Relaxed structures from a DFT study of interstitial O near the interface of amorphous HfO2 on amorphous SiO2

They can include metastable forms and reference structures, such as a clean host or a free molecule. Learned potentials proposed many of the starting structures, and made any amorphous part.

A periodic cell (Hf40O151Si35, charge +1, net moment 1 μB), relaxed in r2SCAN:
226
Lattice="11 0 0 0 11 0 0 0 24.3671" pbc="T T T"
O 7.021 3.715 0.066
Hf 8.049 7.38 0.115
Si 7.965 2.39 0.172
Hf 3.307 10.785 0.234
O 0.799 8.747 0.539
O 1.192 3.293 0.62
O 7.005 1.282 0.935
Hf 4.347 7.663 0.875
O 9.274 2.814 1.078
Hf 10.544 4.641 1.121
O 1.609 0.298 1.248
O 6.257 8.039 1.191
Hf 10.797 10.389 1.331
O 9.08 8.733 1.366
O 8.716 5.842 1.468
Hf 7.258 10.092 1.465
O 3.981 0.923 1.892
O 3.45 9.33 1.907
O 9.006 0.147 1.983
Hf 2.208 2.087 2.085
O 0.614 5.87 2.293
O 4.187 3.453 2.538
O 3.452 6.748 2.455
Hf 5.637 1.978 2.699
O 0.152 1.459 2.914
O 5.885 10.776 2.926
O 7.346 3.032 3.033
O 0.226 9.165 2.99
Hf 9.205 1.887 3.097
O 9.82 4.105 3.212
Hf 7.904 5.016 3.219
O 7.547 9.046 3.246
Hf 1.67 7.7 3.251
Hf 9.377 8.276 3.37
Hf 3.812 10.505 3.54
O 1.541 3.435 3.564
Hf 4.077 5.204 3.612
O 6.029 5.683 3.589
O 2.456 0.921 3.889
Hf 0.348 5.042 4.273
O 8.527 6.628 4.302
O 8.157 0.567 4.367
O 10.995 7.17 4.434
O 2.781 8.787 4.504
O 5.079 1.555 4.551
O 2.191 5.959 4.562
Hf 6.766 9.944 4.857
Hf 1.079 1.864 4.991
O 9.995 2.282 5.173
O 3.718 3.882 5.248
O 4.791 10.099 5.234
O 9.188 9.085 5.293
O 7.698 4.419 5.423
O 5.19 3.997 5.497
O 6.18 8.041 5.519
O 4.371 6.33 5.551
O 0.272 0.079 5.681
O 1.293 3.861 5.806
Hf 6.434 6.049 5.823
O 10.235 5.281 6.011
Hf 9.191 0.317 6.076
Hf 9.804 7.287 6.183
Hf 4.159 8.379 6.154
Hf 4.496 2.156 6.38
O 2.447 1.637 6.592
Hf 9.12 3.594 6.574
Hf 2.761 5.26 6.636
O 7.309 10.619 6.707
O 8.063 6.708 7.045
O 0.444 8.026 7.134
O 8.408 1.813 7.168
Hf 0.808 10.052 7.273
O 2.763 9.706 7.393
O 4.905 0.525 7.52
O 3.215 7.037 7.542
O 5.973 2.791 7.713
O 0.084 3.134 7.824
O 9.79 10.297 7.78
O 3.474 3.716 7.863
O 5.095 8.757 7.929
O 1.262 5.546 7.994
O 5.843 5.745 8.011
Hf 6.804 0.922 8.247
Hf 1.868 2.232 8.495
O 8.845 4.233 8.479
O 0.849 0.516 8.685
Hf 1.67 7.444 8.823
Hf 7.81 6.027 8.946
Hf 4.043 10.323 8.969
Hf 10.834 4.639 9.22
Hf 5.123 3.963 9.271
O 9.804 6.488 9.259
Hf 4.9 7.352 9.347
O 3.365 1.291 9.479
O 0.431 8.96 9.588
O 6.111 10.436 9.615
O 8.444 1.119 9.663
O 3.19 8.482 9.707
O 6.942 7.582 9.798
Hf 10.079 10.797 9.757
O 3.83 5.749 9.928
O 5.969 2.186 10.151
O 1.385 3.512 10.209
O 6.878 4.618 10.165
O 1.079 6.255 10.475
Hf 7.972 2.897 10.599
O 9.06 9.253 10.667
O 9.86 3.685 10.858
Hf 10.401 7.668 10.909
O 3.977 3.615 11.022
Hf 7.055 9.333 11.028
O 10.831 0.876 11.171
O 5.13 8.306 11.289
O 3.902 10.572 11.253
Hf 4.223 1.646 11.42
Hf 2.607 5.056 11.466
Hf 0.289 2.603 11.884
O 8.974 6.626 11.9
Si 4.182 9.285 12.198
O 7.352 10.891 12.166
O 2.367 1.873 12.322
O 7.862 2.436 12.461
O 0.366 7.891 12.571
O 5.437 1.55 12.945
O 1.05 4.353 12.941
O 3.502 5.907 12.996
O 7.272 8.2 12.992
O 2.924 8.686 13.004
Si 7.008 1.181 13.07
Si 8.402 7.04 13.335
O 5.228 9.727 13.391
Si 1.852 1.428 13.836
O 0.331 1.937 13.772
O 1.958 10.854 13.982
Si 0.074 7.607 14.128
O 9.666 4.167 14.242
O 7.713 5.846 14.164
Si 6.171 8.667 14.163
O 9.469 7.783 14.307
Si 0.263 4.563 14.409
Si 4.333 6.035 14.376
O 5.367 7.306 14.419
Si 2.308 9.351 14.368
O 7.456 0.907 14.594
O 5.08 4.606 14.592
O 0.463 6.142 14.637
O 2.818 2.162 14.877
O 0.979 8.653 14.944
Si 8.422 4.749 15.139
O 7.053 9.382 15.312
O 3.414 9.316 15.539
O 7.239 3.796 15.738
O 3.472 6.282 15.742
O 0.728 3.885 15.796
Si 7.687 10.845 15.767
Si 5.621 3.903 15.96
O 9.241 10.9 16.248
O 4.966 2.445 16.262
Si 3.412 2.004 16.373
O 9.156 5.444 16.397
O 0.327 1.448 16.843
O 3.099 0.521 16.899
Si 3.378 9.95 17.026
O 6.88 0.28 17.088
Si 0.915 2.962 17.107
O 5.083 4.82 17.205
Si 4.203 6.197 17.199
O 2.52 2.941 17.352
Si 10.029 0.67 17.451
O 5.306 7.355 17.454
O 4.797 9.845 17.698
Si 8.947 5.734 17.966
O 2.381 9.084 17.952
O 9.168 1.827 18.227
O 7.614 6.551 18.183
Si 6.187 10.375 18.211
O 3.09 6.478 18.342
O 0.181 3.49 18.46
O 10.196 6.593 18.5
Si 6.443 7.521 18.595
O 7.023 9.035 18.575
O 10.392 10.596 18.612
O 8.737 4.36 18.778
Si 2.607 7.887 19.029
Si 9.71 3.118 19.06
O 5.963 0.268 19.517
O 1.224 7.627 19.754
Si 10.68 7.257 19.881
O 5.912 7.109 20.076
Si 9.897 10.23 20.115
O 3.663 8.391 20.169
O 9.883 8.622 20.254
O 8.417 10.788 20.438
Si 7.013 0.537 20.692
O 9.686 2.874 20.678
O 7.203 2.125 20.79
O 10.486 6.179 21.085
Si 4.726 7.57 21.079
O 10.909 10.94 21.172
Si 8.362 2.875 21.621
O 3.921 6.313 21.707
O 7.819 4.347 22
O 6.328 0.013 22.051
O 5.402 8.521 22.234
Si 0.423 0.374 22.629
O 0.988 1.913 22.632
Si 10.677 6.595 22.639
O 1.048 7.524 22.61
O 5.195 4.256 22.657
O 2.585 4.157 22.825
Si 3.877 5.179 22.879
O 8.531 2.066 23.039
Si 6.132 9.751 23.002
O 1.728 10.324 22.95
Si 6.688 4.653 23.13
O 9.439 7.47 23.132
O 6.784 6.188 23.538
Si 1.589 8.712 23.524
Si 1.964 2.845 23.551
O 10.78 5.345 23.678
O 10.427 0.058 23.835
O 3.185 8.666 23.847
O 7.509 9.363 23.769
O 3.094 1.84 24.153
O 3.956 5.969 24.285
O 5.262 10.264 24.3

A periodic cell (Hf40O151Si35, charge +2), relaxed in r2SCAN:
226
Lattice="11 0 0 0 11 0 0 0 24.3671" pbc="T T T"
Hf 8.039 7.411 0.017
O 7.037 3.728 0.138
Si 7.977 2.379 0.184
Hf 3.276 10.727 0.224
O 1.193 3.264 0.547
O 0.758 8.692 0.481
O 7.001 1.267 0.929
Hf 4.315 7.574 0.912
O 9.292 2.811 1.078
Hf 10.627 4.619 1.081
O 6.233 8.002 1.211
O 1.595 0.23 1.306
O 8.744 5.83 1.298
Hf 10.784 10.315 1.294
O 9.016 8.686 1.376
Hf 7.241 10.056 1.468
O 3.947 0.863 1.868
O 3.395 9.241 1.898
O 9.013 0.131 1.952
Hf 2.2 2.096 2.046
O 0.601 5.888 2.289
O 4.141 3.354 2.479
O 3.425 6.663 2.508
Hf 5.631 1.936 2.599
O 0.173 1.479 2.941
Hf 7.85 4.975 2.878
O 5.809 10.739 2.889
O 7.352 2.999 3.001
O 0.172 9.062 2.96
Hf 9.21 1.866 3.084
O 9.729 4.158 3.187
Hf 1.627 7.613 3.248
O 7.545 9.109 3.294
O 1.532 3.512 3.407
Hf 9.313 8.204 3.383
Hf 3.717 10.451 3.494
Hf 3.942 5.022 3.683
O 5.961 5.349 3.656
O 2.578 1.033 3.959
O 8.23 6.52 4.159
O 8.146 0.558 4.335
Hf 0.282 4.992 4.3
O 5.303 1.614 4.517
O 10.873 7.087 4.451
O 2.736 8.755 4.495
O 2.119 5.945 4.635
Hf 6.65 10.087 4.81
Hf 1.073 1.961 4.928
O 9.964 2.248 5.146
O 3.678 3.787 5.311
O 9.244 9.02 5.294
O 4.658 10.212 5.253
O 6.082 8.154 5.385
O 0.277 0.118 5.631
O 4.448 6.229 5.553
Hf 6.526 6.223 5.595
O 1.02 3.828 5.866
O 6.304 3.859 5.914
O 7.671 4.342 5.893
Hf 9.199 0.289 6.033
O 9.995 5.307 5.985
Hf 4.099 8.359 6.134
Hf 4.31 2.036 6.159
Hf 9.857 7.338 6.288
O 2.342 1.616 6.638
Hf 2.685 5.144 6.589
O 7.312 10.595 6.662
Hf 9.558 3.474 6.795
O 8.013 6.862 7.012
O 5.95 3.15 7.129
O 8.442 1.819 7.158
O 0.511 8.078 7.151
Hf 0.874 10.129 7.223
O 2.83 9.774 7.343
O 3.135 7.006 7.442
O 4.957 0.734 7.594
O 9.839 10.324 7.759
O 5.093 8.77 7.885
O 3.429 3.682 7.961
O 1.214 5.504 8.033
O 5.802 5.814 8.1
O 0.017 3.049 8.164
Hf 6.899 0.849 8.259
Hf 1.889 2.262 8.58
O 8.859 4.253 8.588
O 0.926 0.483 8.701
Hf 1.682 7.427 8.825
Hf 7.805 6.073 8.894
Hf 4.066 10.352 8.956
O 9.813 6.554 9.245
Hf 5.089 4.138 9.255
Hf 4.935 7.393 9.343
Hf 10.857 4.716 9.405
O 3.359 1.285 9.555
O 6.148 2.369 9.56
O 3.204 8.509 9.644
O 0.465 8.953 9.617
O 6.139 10.439 9.6
O 8.502 1.113 9.66
O 6.977 7.633 9.781
Hf 10.147 10.814 9.755
O 3.801 5.809 9.959
O 6.863 4.732 10.207
O 1.415 3.54 10.354
Hf 7.999 3.001 10.46
O 1.074 6.257 10.533
O 9.092 9.291 10.679
Hf 10.421 7.717 10.94
O 4.055 3.614 11.018
O 9.849 3.768 10.966
O 10.898 0.941 11.139
Hf 7.093 9.329 11.055
O 3.885 10.556 11.247
O 5.137 8.314 11.283
Hf 3.997 1.64 11.5
Hf 2.623 5.05 11.508
O 9.002 6.654 11.916
Hf 0.204 2.638 11.992
O 7.391 10.903 12.148
Si 4.19 9.282 12.204
O 7.818 2.47 12.317
O 2.284 1.885 12.438
O 0.364 7.956 12.614
O 5.435 1.562 12.789
Si 7.011 1.223 12.984
O 1.081 4.337 13.016
O 3.517 5.921 13.018
O 7.282 8.207 12.993
O 2.941 8.691 13.03
Si 8.413 7.045 13.35
O 5.248 9.751 13.371
O 0.238 1.903 13.856
Si 1.754 1.403 13.95
O 1.904 10.831 13.991
O 9.68 4.164 14.244
O 7.721 5.842 14.161
Si 0.067 7.634 14.165
Si 6.184 8.696 14.164
O 9.46 7.797 14.339
Si 4.352 6.059 14.397
O 5.38 7.336 14.43
Si 2.311 9.345 14.395
O 7.406 0.983 14.532
Si 0.268 4.586 14.461
O 5.088 4.623 14.602
O 0.455 6.164 14.653
O 2.755 2.133 14.952
O 0.999 8.641 15
Si 8.42 4.737 15.134
O 7.069 9.446 15.283
O 3.433 9.366 15.548
O 7.237 3.783 15.729
Si 7.669 10.93 15.719
O 0.725 3.913 15.849
O 3.49 6.303 15.761
Si 5.622 3.908 15.967
O 9.223 0.003 16.199
O 4.946 2.457 16.259
Si 3.401 2.013 16.435
O 9.154 5.42 16.395
O 0.332 1.474 16.878
O 6.856 0.332 17.048
O 3.102 0.534 16.979
Si 3.391 9.96 17.053
Si 0.917 2.987 17.159
O 5.101 4.827 17.215
Si 4.223 6.205 17.217
Si 10.009 0.704 17.445
O 2.522 2.966 17.407
O 5.323 7.366 17.461
O 4.817 9.844 17.704
Si 8.953 5.735 17.959
O 2.401 9.074 17.961
O 9.16 1.852 18.247
O 7.64 6.584 18.171
Si 6.208 10.404 18.182
O 3.109 6.471 18.363
O 0.178 3.51 18.506
O 10.226 6.579 18.46
O 7.059 9.07 18.536
Si 6.473 7.557 18.584
O 10.334 10.587 18.577
O 8.729 4.381 18.802
Si 2.615 7.878 19.041
Si 9.701 3.138 19.086
O 5.984 0.291 19.492
O 1.221 7.633 19.749
Si 10.681 7.245 19.847
O 5.949 7.154 20.072
Si 9.874 10.204 20.087
O 3.658 8.371 20.197
O 9.855 8.595 20.214
O 8.414 10.784 20.466
Si 7.009 0.541 20.69
O 9.679 2.885 20.704
O 7.196 2.13 20.806
O 10.489 6.151 21.042
Si 4.747 7.556 21.078
O 10.918 10.879 21.139
Si 8.354 2.873 21.637
O 3.984 6.266 21.7
O 6.297 0.013 22.038
O 7.822 4.34 22.053
O 5.399 8.508 22.247
Si 0.43 0.324 22.59
O 0.994 1.862 22.571
Si 10.701 6.56 22.591
O 1.073 7.48 22.561
O 5.202 4.192 22.706
O 2.6 4.102 22.767
Si 3.883 5.133 22.866
O 1.737 10.277 22.936
Si 6.099 9.76 22.995
O 8.514 2.053 23.053
O 9.461 7.442 23.083
Si 6.68 4.636 23.169
Si 1.969 2.793 23.485
Si 1.597 8.659 23.493
O 10.825 5.324 23.646
O 6.735 6.178 23.555
O 10.443 0.028 23.811
O 7.487 9.373 23.761
O 3.182 8.604 23.859
O 3.064 1.778 24.132
O 3.91 5.908 24.284
O 5.244 10.266 24.303

A periodic cell (Hf40O151Si35, charge +2), relaxed in r2SCAN:
226
Lattice="11 0 0 0 11 0 0 0 24.3671" pbc="T T T"
O 6.976 3.481 0.073
Hf 8.095 7.345 0.1
Si 8.093 2.294 0.196
Hf 3.306 10.689 0.236
O 1.266 3.314 0.54
O 0.936 8.571 0.497
Hf 4.359 7.562 0.831
O 7.372 1.074 1.06
O 9.331 2.873 1.109
Hf 10.594 4.633 1.117
O 6.256 8.02 1.224
Hf 10.831 10.207 1.173
O 1.6 0.262 1.288
O 9.032 8.88 1.354
O 8.774 5.895 1.487
Hf 7.103 9.951 1.46
O 3.464 9.272 1.848
O 4.039 0.87 1.853
Hf 2.372 2.098 1.933
O 0.637 5.848 2.3
O 9.749 0.335 2.377
O 3.502 6.681 2.409
O 4.123 3.38 2.596
Hf 5.646 1.92 2.821
O 0.393 2.116 2.873
O 0.282 9.05 2.888
O 5.799 10.721 2.946
O 7.311 3.085 2.998
Hf 9.144 2.015 3.173
Hf 7.91 5.1 3.248
Hf 1.683 7.596 3.165
O 1.226 3.268 3.343
O 9.78 4.171 3.278
O 7.58 9.14 3.275
Hf 9.419 8.366 3.413
Hf 3.706 10.45 3.53
O 6.046 5.756 3.592
Hf 4.127 5.199 3.667
O 2.466 1.004 3.864
O 8.557 6.712 4.302
O 8.03 0.675 4.353
Hf 0.3 5.082 4.359
O 2.762 8.738 4.437
O 2.207 5.889 4.454
O 0.022 7.174 4.466
O 5.135 1.542 4.633
Hf 6.666 9.988 4.876
Hf 1.171 1.91 5.12
O 10.021 2.274 5.146
O 4.687 10.113 5.228
O 3.709 3.847 5.263
O 9.266 9.16 5.288
O 5.205 3.993 5.391
O 7.707 4.474 5.435
O 6.127 8.065 5.494
O 4.346 6.304 5.566
O 0.297 0.134 5.71
O 1.32 3.897 5.722
Hf 6.411 6.076 5.88
Hf 9.178 0.322 6.025
O 10.201 5.321 6.073
Hf 9.78 7.312 6.208
Hf 4.091 8.366 6.155
Hf 4.507 2.197 6.454
Hf 9.122 3.589 6.62
Hf 2.69 5.203 6.644
O 2.456 1.66 6.665
O 7.289 10.618 6.686
O 8.377 1.813 7.124
O 8.028 6.784 7.065
O 0.409 8.027 7.155
Hf 0.778 10.05 7.306
O 2.741 9.738 7.365
O 4.902 0.534 7.525
O 3.095 7.048 7.471
O 5.976 2.82 7.731
O 9.754 10.365 7.768
O 10.996 3.082 7.926
O 3.47 3.724 7.879
O 5.049 8.736 7.916
O 1.236 5.502 8.046
O 5.825 5.766 8.008
Hf 6.8 0.924 8.254
O 8.779 4.248 8.484
Hf 1.806 2.24 8.573
O 0.852 0.495 8.723
Hf 1.634 7.421 8.838
Hf 7.791 6.059 8.966
Hf 4.015 10.332 8.966
Hf 5.095 3.988 9.306
Hf 10.784 4.622 9.251
O 9.78 6.494 9.27
Hf 4.876 7.368 9.372
O 3.35 1.296 9.483
O 0.398 8.969 9.566
O 6.085 10.434 9.602
O 8.414 1.153 9.655
O 3.158 8.485 9.684
O 6.912 7.601 9.814
Hf 10.043 10.823 9.76
O 3.797 5.762 9.914
O 5.938 2.204 10.159
O 6.843 4.655 10.186
O 1.349 3.517 10.25
O 1.052 6.276 10.517
Hf 7.928 2.923 10.615
O 9.03 9.274 10.66
O 9.813 3.704 10.89
Hf 10.384 7.695 10.924
O 3.945 3.627 11.03
Hf 7.029 9.351 11.044
O 10.79 0.907 11.167
O 5.096 8.316 11.295
O 3.87 10.574 11.253
Hf 4.179 1.653 11.433
Hf 2.567 5.065 11.482
Hf 0.236 2.615 11.933
O 8.971 6.65 11.918
O 7.326 10.931 12.142
Si 4.157 9.297 12.212
O 2.326 1.876 12.33
O 7.818 2.47 12.476
O 0.33 7.983 12.585
O 5.397 1.561 12.95
O 1.046 4.359 12.952
O 3.482 5.925 12.983
O 7.261 8.221 12.994
O 2.919 8.689 13.039
Si 6.971 1.203 13.068
Si 8.395 7.065 13.352
O 5.223 9.747 13.384
O 0.305 1.915 13.798
Si 1.836 1.431 13.853
O 1.987 10.863 14.012
Si 0.056 7.658 14.14
O 9.663 4.178 14.21
O 7.709 5.865 14.174
Si 6.152 8.678 14.164
O 9.45 7.817 14.331
Si 0.251 4.599 14.41
Si 4.318 6.045 14.36
O 5.35 7.315 14.398
Si 2.318 9.359 14.409
O 7.428 0.914 14.58
O 5.064 4.616 14.57
O 0.446 6.18 14.608
O 2.795 2.193 14.88
O 0.978 8.675 14.976
Si 8.413 4.739 15.117
O 7.029 9.389 15.317
O 3.429 9.318 15.58
O 7.225 3.788 15.704
O 3.455 6.293 15.724
O 0.717 3.92 15.791
Si 7.649 10.861 15.76
Si 5.609 3.917 15.94
O 9.197 10.928 16.249
O 4.944 2.47 16.262
Si 3.393 2.026 16.374
O 9.163 5.389 16.39
O 0.296 1.477 16.832
O 3.087 0.537 16.892
O 6.806 0.306 17.054
Si 0.895 2.988 17.098
Si 3.362 9.97 17.063
O 5.097 4.857 17.18
Si 4.207 6.226 17.169
Si 10.008 0.686 17.44
O 2.497 2.956 17.356
O 5.303 7.402 17.393
O 4.743 9.88 17.821
Si 8.928 5.717 17.946
O 2.346 9.101 17.97
O 7.612 6.575 18.109
Si 6.174 10.409 18.216
O 9.156 1.826 18.256
O 3.109 6.499 18.328
O 0.154 3.523 18.443
O 10.186 6.567 18.475
Si 6.45 7.554 18.526
O 7.032 9.068 18.534
O 10.382 10.581 18.569
O 8.702 4.366 18.799
Si 2.591 7.887 19.023
Si 9.698 3.134 19.061
O 6.032 0.316 19.522
O 1.212 7.585 19.742
Si 10.667 7.228 19.853
O 5.916 7.129 20.004
Si 9.923 10.201 20.073
O 3.631 8.378 20.19
O 9.873 8.595 20.223
O 8.476 10.796 20.471
Si 7.07 0.542 20.709
O 9.732 2.891 20.683
O 7.255 2.125 20.877
Si 4.737 7.545 21.027
O 10.453 6.152 21.064
O 0.004 10.87 21.095
O 3.979 6.254 21.647
Si 8.447 2.859 21.669
O 6.362 10.982 22.047
O 7.904 4.316 22.116
O 5.428 8.47 22.204
O 1.1 7.443 22.533
Si 0.468 0.299 22.562
O 1.032 1.835 22.596
O 5.247 4.205 22.644
Si 10.708 6.544 22.608
O 2.64 4.077 22.712
Si 3.915 5.117 22.805
O 1.767 10.248 22.947
Si 6.144 9.706 22.964
O 8.679 2.022 23.067
Si 6.718 4.539 23.206
O 9.507 7.45 23.161
Si 1.994 2.807 23.481
Si 1.677 8.604 23.451
O 10.806 5.308 23.664
O 6.813 6.058 23.707
O 7.494 9.274 23.747
O 10.433 10.954 23.731
O 3.271 8.599 23.776
O 3.098 1.8 24.163
O 3.94 5.896 24.222
O 5.295 10.244 24.288

A periodic cell (Hf40O151Si35, charge +1, net moment 1 μB), relaxed in r2SCAN:
226
Lattice="11 0 0 0 11 0 0 0 24.3671" pbc="T T T"
Si 7.932 2.391 0.184
O 7.043 3.793 0.161
Hf 3.326 10.758 0.196
O 1.222 3.245 0.528
O 0.77 8.748 0.527
O 6.947 1.297 0.917
Hf 4.324 7.584 0.912
O 9.27 2.82 1.043
Hf 10.634 4.605 1.027
O 8.803 5.804 1.144
O 6.246 8.021 1.202
O 1.663 0.233 1.258
O 8.99 8.697 1.38
Hf 10.808 10.43 1.369
Hf 7.21 10.084 1.466
O 8.957 0.151 1.932
O 3.962 0.886 1.858
O 3.457 9.257 1.867
Hf 2.198 2.081 2.051
O 0.6 5.851 2.262
O 4.076 3.347 2.53
O 3.375 6.686 2.481
Hf 5.591 1.951 2.707
Hf 7.819 4.946 2.667
O 0.123 1.338 2.797
O 5.796 10.808 2.928
O 7.331 2.997 2.957
O 0.158 9.108 2.977
Hf 9.209 1.871 3.074
O 9.691 4.161 3.116
Hf 1.582 7.611 3.236
O 7.531 9.188 3.309
O 1.431 3.419 3.432
O 5.938 5.414 3.407
Hf 9.293 8.265 3.378
Hf 3.685 10.428 3.483
Hf 3.935 5.076 3.673
O 2.52 0.987 3.895
O 8.207 6.544 3.918
Hf 0.245 4.965 4.246
O 8.162 0.589 4.345
O 10.836 7.088 4.413
O 2.707 8.735 4.459
O 2.081 5.923 4.608
O 5.328 1.7 4.66
Hf 6.625 10.164 4.836
Hf 1.144 1.928 4.993
O 10.028 2.24 5.08
O 4.63 10.174 5.208
O 3.671 3.848 5.314
Hf 6.597 6.301 5.316
O 9.22 8.993 5.328
O 4.503 6.305 5.416
O 6.127 8.224 5.377
O 7.654 4.308 5.487
O 0.304 0.126 5.69
O 6.356 4.158 5.756
O 0.955 3.825 5.89
O 9.959 5.298 5.875
Hf 9.203 0.327 6.054
Hf 4.119 8.344 6.116
Hf 9.846 7.306 6.279
Hf 4.462 2.253 6.383
O 2.428 1.69 6.649
Hf 2.616 5.136 6.584
O 7.303 10.693 6.685
Hf 9.702 3.471 6.771
O 7.955 6.735 6.911
O 8.485 1.881 7.128
O 0.484 8.024 7.152
O 2.806 9.722 7.322
Hf 0.856 10.066 7.267
O 3.077 6.975 7.362
O 4.907 0.562 7.507
O 5.899 2.837 7.76
O 9.811 10.323 7.758
O 5.078 8.678 7.887
O 3.412 3.726 7.961
O 1.147 5.481 8.023
Hf 6.815 0.985 8.232
O 0.03 3 8.198
O 5.726 5.75 8.275
O 8.928 4.344 8.418
Hf 1.914 2.244 8.606
O 0.932 0.463 8.709
Hf 7.747 6.013 8.84
Hf 1.7 7.388 8.841
Hf 4.075 10.332 8.923
O 9.746 6.567 9.248
Hf 5.111 4.013 9.317
Hf 10.805 4.718 9.415
Hf 4.923 7.357 9.393
O 3.397 1.285 9.527
O 6.138 10.428 9.544
O 8.451 1.137 9.642
O 3.195 8.509 9.639
O 0.452 8.937 9.57
Hf 10.113 10.831 9.731
O 6.982 7.591 9.8
O 3.655 5.863 9.963
O 5.974 2.182 10.19
O 6.955 4.581 10.168
O 1.411 3.553 10.342
O 0.993 6.249 10.521
Hf 7.957 2.867 10.674
O 9.078 9.324 10.674
Hf 10.382 7.718 10.906
O 9.826 3.698 10.956
Hf 7.069 9.351 10.996
O 10.839 0.928 11.147
O 4.013 3.671 11.076
O 5.148 8.331 11.307
O 3.958 10.592 11.27
Hf 4.236 1.67 11.457
Hf 2.591 5.071 11.522
O 8.991 6.65 11.916
Hf 0.285 2.619 11.955
O 7.284 10.914 12.149
Si 4.211 9.312 12.227
O 2.378 1.895 12.355
O 7.832 2.436 12.539
O 0.357 7.924 12.578
O 5.405 1.561 13.014
O 1.053 4.36 13.011
O 3.504 5.923 13.046
O 7.275 8.216 13
O 2.934 8.698 12.996
Si 6.972 1.172 13.111
Si 8.406 7.054 13.343
O 5.23 9.731 13.449
O 0.344 1.905 13.818
Si 1.878 1.437 13.868
O 2.022 10.868 13.999
Si 0.066 7.636 14.133
O 7.723 5.845 14.16
Si 6.187 8.664 14.189
O 9.679 4.161 14.272
O 9.461 7.805 14.326
Si 4.345 6.04 14.415
Si 2.322 9.351 14.366
Si 0.265 4.593 14.464
O 5.39 7.3 14.457
O 7.452 0.868 14.615
O 5.083 4.606 14.626
O 0.451 6.176 14.668
O 2.824 2.195 14.909
O 0.977 8.684 14.941
Si 8.42 4.749 15.141
O 7.079 9.358 15.348
O 3.421 9.289 15.541
O 7.246 3.794 15.752
O 3.484 6.284 15.783
Si 7.72 10.821 15.79
O 0.731 3.915 15.851
Si 5.629 3.9 15.988
O 9.28 10.908 16.245
O 4.981 2.44 16.295
Si 3.424 2.008 16.399
O 9.148 5.455 16.396
O 3.105 0.515 16.895
O 0.347 1.46 16.875
Si 3.4 9.946 17.014
O 6.946 0.267 17.127
Si 0.933 2.972 17.148
O 5.096 4.815 17.239
Si 4.209 6.188 17.239
O 2.538 2.94 17.39
Si 10.041 0.681 17.463
O 5.306 7.348 17.509
O 4.837 9.851 17.647
Si 8.963 5.746 17.963
O 2.42 9.09 17.961
O 9.181 1.843 18.239
O 7.64 6.571 18.204
Si 6.201 10.375 18.223
O 3.082 6.467 18.373
O 0.203 3.489 18.508
O 10.229 6.604 18.46
Si 6.456 7.515 18.634
O 7.014 9.036 18.634
O 10.377 10.6 18.626
O 8.762 4.379 18.791
Si 2.62 7.894 19.039
Si 9.72 3.128 19.081
O 5.938 0.285 19.511
O 1.218 7.695 19.748
Si 10.686 7.274 19.846
O 5.938 7.08 20.112
Si 9.863 10.216 20.116
O 3.683 8.375 20.181
O 9.832 8.604 20.226
O 8.393 10.806 20.445
Si 6.989 0.566 20.683
O 9.667 2.884 20.702
O 7.18 2.157 20.771
O 10.531 6.166 21.029
Si 4.743 7.558 21.095
O 10.882 10.879 21.192
Si 8.333 2.889 21.626
O 3.954 6.295 21.728
O 6.295 0.052 22.044
O 7.823 4.363 22.049
O 5.41 8.542 22.225
Si 0.433 0.341 22.624
O 1.004 1.875 22.555
Si 10.739 6.57 22.581
O 1.088 7.516 22.585
O 5.216 4.221 22.696
O 2.613 4.108 22.75
Si 3.885 5.142 22.877
O 1.74 10.294 22.943
O 8.447 2.066 23.041
Si 6.125 9.78 22.985
O 9.487 7.44 23.06
Si 6.687 4.681 23.168
Si 1.998 2.789 23.466
O 6.73 6.226 23.534
Si 1.598 8.691 23.535
O 10.888 5.314 23.598
O 7.52 9.398 23.728
O 10.458 0.087 23.861
O 3.196 8.618 23.853
O 3.119 1.775 24.055
O 3.917 5.898 24.301
O 5.292 10.268 24.311
Hf 8.067 7.451 24.358
